First-principles data

We ran r²SCAN+rVV10 on indium(II) telluride (Fm-3m, cubic) and found that its energy of formation is -0.4 eV/atom. Experiment gives InTe (I4/mcm) a formation enthalpy of -17.2 kcal/mol (298 K).